Calculations on an O atom (bonded to 3 In and 1 Ga at 1.98 to 2.25 Å) in amorphous InGaZnO4 (cooled at 270 K/ps) (defect-free, quenched sample 5) with r2SCAN with semicore states (remark: such values missed their lab check; a learned potential made the glass; the sign means little, as η is near 1) yield a C_Q(¹⁷O) of 1.05 MHz.